When hexagonal TaMo<sub>2</sub>C<sub>3</sub> (space group P-6m2, no. 187) is calculated with GGA-PBEsol, the resistivity at 300 K is 24.2 μΩ cm.